With r²SCAN, we obtain for near-interface N_O in an a-SiO2/a-InGaZnO4 stack (layer: amorphous SiO2, distance from interface 1: 0.3 Å, bonded atoms: 1 In + 1 Si + 1 Zn) (remark: one site in one model; includes a wider rearrangement of the stack; not converged with the cell's size; the same calculation in HSE06 missed its lab check) a spacing of the (q/q−1) and (q+1/q) charge transition levels, U_eff = ε(q/q−1) − ε(q+1/q), at q = +2 of -0.64 eV, a spacing of the (q/q−1) and (q+1/q) charge transition levels, U_eff = ε(q/q−1) − ε(q+1/q), at q = +1 of 0.54 eV and a spacing of the (q/q−1) and (q+1/q) charge transition levels, U_eff = ε(q/q−1) − ε(q+1/q), at q = 0 of 0.31 eV.
Calculations on interstitial Si near the interface of SiO2 on Si3N4 (6.6 Å into the amorphous Si3N4 from interface 2, bonded to 4 N at charge +4, bonded to 1 H + 2 N + 1 Si at charge -2) with TASK (remark: one site in one model; its rebonding leaves an atom further out short of a bond; the defect moves or rebonds away from this site; not converged with the cell's size; the same calculation in HSE06 missed its lab check) yield a spacing of the (q/q−1) and (q+1/q) charge transition levels, U_eff = ε(q/q−1) − ε(q+1/q), at q = +2 of 1.95 eV and a spacing of the (q/q−1) and (q+1/q) charge transition levels, U_eff = ε(q/q−1) − ε(q+1/q), at q = +1 of -0.18 eV.